Crystal; Space group; Case; Functional; Remark; Result
triclinic GaBAl6P8; P1; -; GGA-PBEsol; -; "hole effective mass (harmonic mean over directions) 0.335 m0; mixing energy relative to GaAl3P4 and BAl3P4 in the Cc structure 4.572 meV/atom"
triclinic In4AlAsP3Sb; P1; -; GGA-PBEsol; -; "hole effective mass (harmonic mean over directions) 0.110 m0; mixing energy relative to In4AlP4Sb and In4AlAs4Sb in the I-4 structure 0.985 meV/atom"
rhombohedral Na5Li3HfO6; R3; -; GGA-PBEsol; doubtful; hole effective mass (harmonic mean over directions) 3.464 m0
monoclinic Sn2Ge2SSe3; Pm; ultrathin sheet, 1-layer-thick film; rev-vdW-DF2; -; hole effective mass (harmonic mean over directions) 0.347 m0
Cu2Bi2Al2S3Cl8; P63/m; -; PBE+D3(BJ); -; hole effective mass (harmonic mean over directions) 0.462 m0
monoclinic Sn5S7Se3; Cm; ultrathin sheet, 1-layer-thick film; optB88-vdW; -; hole effective mass (harmonic mean over directions) 0.408 m0
BiSbP2O8; Pm; -; r2SCAN+D4; -; hole effective mass (harmonic mean over directions) 0.874 m0
rocksalt SrO; Fm-3m; -; PBE+D3(BJ); -; hole effective mass (harmonic mean over directions) 0.866 m0
trigonal Sr4AlGa3Si4H4; P3m1; -; DFT-LDA; doubtful: the gap is so narrow that the bands may be inverted; hole effective mass (harmonic mean over directions) 0.606 m0
tetragonal CsTlClI; P4mm; -; GGA-PBE; doubtful; hole effective mass (harmonic mean over directions) 0.517 m0
Li2AlGaO4; C2221; -; DFT-LDA; -; hole effective mass (harmonic mean over directions) 2.639 m0
trigonal WSSe; P3m1; -; GGA-PBE; -; hole effective mass (harmonic mean over directions) 1.028 m0
4H-CdI2; -; ultrathin sheet, layer count 3; r2SCAN+D4; -; hole effective mass (harmonic mean over directions) 0.763 m0
Ba3Zn3AsPTeO14; P3; -; PBE+D3; -; "hole effective mass (harmonic mean over directions) 3.893 m0; mixing energy relative to Ba3Zn3P2TeO14 and Ba3Zn3As2TeO14 in the P321 structure 1.007 meV/atom"
monoclinic Ag2Al2SeS3; C2; -; DFT-LDA; -; "hole effective mass (harmonic mean over directions) 0.519 m0; mixing energy relative to AgAlSe2 and AgAlS2 in the I-42d structure 3.471 meV/atom"
tetragonal LiInTe2; I4/mcm; -; GGA-PBE; -; hole effective mass (harmonic mean over directions) 0.432 m0
triclinic Al3In3Ga2P6As2; P1; -; GGA-PBEsol; -; "hole effective mass (harmonic mean over directions) 0.266 m0; mixing energy relative to In3GaP3As and Al3GaP3As in the Cm structure 2.703 meV/atom"
Al3As2P; I-4m2; -; r²SCAN; -; "hole effective mass (harmonic mean over directions) 0.298 m0; ω_max(Γ) of the simulation cell 434.9 cm-1"
triclinic CdMgZnO3; P1; -; mBJ; -; hole effective mass (harmonic mean over directions) 1.673 m0
monoclinic Ga8TeSSe6; Cm; -; r2SCAN+D3(BJ); -; "hole effective mass (harmonic mean over directions) 0.321 m0; mixing energy relative to Ga4TeSe3 and Ga4SSe3 in the Cm structure 4.372 meV/atom"
BiSb3Se3Te3; Cm; sheet, 1 layer; PBE+D3(BJ); doubtful; hole effective mass (harmonic mean over directions) 0.489 m0
Sn2Ge2Se3S5; -; sheet; SCAN; -; hole effective mass (harmonic mean over directions) 0.371 m0
gamma-InSe; -; ultrathin sheet, 1-layer-thick film; PBE+D3(BJ); -; hole effective mass (harmonic mean over directions) 3.567 m0
Ga3Al2As2P3; Cm; -; DFT-LDA; -; "hole effective mass (harmonic mean over directions) 0.221 m0; mixing energy relative to Ga3Al2P5 and Ga3Al2As5 in the Cm structure 9.997 meV/atom"
monoclinic YAl3PN3; Cm; -; SCAN; -; hole effective mass (harmonic mean over directions) 0.423 m0
monoclinic In2ScGa2AlN6; Cm; -; RPBE; -; hole effective mass (harmonic mean over directions) 1.195 m0
rhombohedral InAlS3; R-3; -; DFT-LDA; -; hole effective mass (harmonic mean over directions) 0.700 m0
orthorhombic Ba3SrZr2O8; Amm2; -; r²SCAN; doubtful; hole effective mass (harmonic mean over directions) 1.861 m0
orthorhombic Sc3BiO4Se2; Amm2; -; GGA-PBE; -; "hole effective mass (harmonic mean over directions) 0.726 m0; ω_max(Γ) of the simulation cell 627.4 cm-1"
monoclinic ZrGeSi4N8; Pm; -; GGA-PBE; -; hole effective mass (harmonic mean over directions) 1.230 m0
diopside (CaMgSi2O6); C2/c; -; mBJ; doubtful; hole effective mass (harmonic mean over directions) 2.829 m0
brucite MgH2O2; -; ultrathin sheet, layer count 5; PBEsol+D3; -; hole effective mass (harmonic mean over directions) 0.983 m0